Simulation summary

At the DFT (r2SCAN) level, silver(I) tellurite (P21/c) shows an electric field gradient V_zz at Te of -41.1 ×10²¹ V/m² and an EFG asymmetry (Te) of 0.07.

According to DFT (r2SCAN), Ru2GaAs (P4/mmm) has a Fermi-level DOS projected onto Ru 4d orbitals (per eV per Ru atom) of 0.29, a Fermi-level DOS projected onto Ga 4s orbitals (per eV per Ga atom) of 0.022, a Fermi-level DOS projected onto Ga 4p orbitals (per eV per Ga atom) of 0.079, a Fermi-level DOS projected onto As 4s orbitals (per eV per As atom) of 0.075 and a Fermi-level DOS projected onto As 4p orbitals (per eV per As atom) of 0.10.

At the DFT (r2SCAN) level, Er6Co2Ga (Immm) shows an electronic density of states at the Fermi level N(E_F) of 0.69 per eV per atom.

At the r²SCAN shifted to the HSE06 gap level, NaLiHfF6 (P-31c) shows a refractive index for 589 nm light polarised normal to the c axis of 1.45 and a refractive index n_c at 589 nm of 1.43.

At the DFT (r2SCAN) level, Ag7Au2In2Sn (Imm2) shows a ΔH_f of -0.1 eV atom⁻¹.

At the DFT (r2SCAN) level, K2RuTe3O12 (R-3m) shows a number of electrons in occupied 3p states per K atom of 6.0, a mean energy of the filled potassium 3p states measured from the valence band edge of -12.89 eV, a number of electrons in occupied 4d states per Ru atom of 5.8, a mean energy of the filled ruthenium 4d states measured from the valence band edge of -3.45 eV, a number of electrons in occupied 5s states per Te atom of 0.7 and a mean energy of the filled tellurium 5s states measured from the valence band edge of -11.11 eV.

At the hybrid DFT (HSE06) level, vanadium(II) sulfide (P63/mmc) shows a calculated energy band gap of 2.7 eV.

At the DFT (r2SCAN) level, La2Pt6GeB (I4mm) shows a plasma frequency of 3.70 eV, an RMS Fermi velocity of 4.72 ×10⁵ m/s, an interconnect figure of merit ρλ of 19.0 ×10⁻¹⁶ Ω m², a smallest principal plasma frequency of 3.13 eV, a maximum plasma frequency of 4.64 eV and a ρ × λ (best axis) of 12.8 ×10⁻¹⁶ Ω m².

According to r²SCAN+rVV10, Ba4RhO2 (Cmcm) has a perceptual lightness L* of 72, a redness (a*) of 0.00, a CIELAB b* of 8 and a chroma (C*_ab) of 8.

According to r²SCAN+rVV10, K3AgS2 (R-3c) has an electric field gradient V_zz at S of 7.37 ×10²¹ V/m², an EFG asymmetry (S) of 0.00, a magnitude of C_Q(S) of 12.4 MHz and a max. NQR freq. (S) of 6.18 MHz.

At the DFT (r2SCAN) level, La6Mg2CO (Fm-3m) shows an optical dielectric constant (real part, 633 nm) of -5.7 and an absorptive part ε_2 of the complex permittivity for 633 nm light of 18.

According to r²SCAN+U shifted to the HSE06 gap, CsCeBr4 (Cmcm) has an absorption threshold for vertical transitions at α = 1 μm⁻¹ of 5.88 eV, a calculated absorption edge offset above E_g of 1.18 eV, an absorption threshold for vertical transitions at α = 10 μm⁻¹ of 6.78 eV, a direct contribution to the absorption coefficient at 589 nm of 0.00 per μm and an ideal solar conversion efficiency of a 0.5 micron thick PV cell without phonon-assisted absorption of 0.0 %.